formula & space group & system & theory & remark & enthalpy relative to the trigonal prismatic 2H phase [meV per atom] \\
\hline
3R-MoTe2 & R3m & at 1 GPa & LDA & doubtful: it includes the strain energy of another functional's geometry & 5.93 \\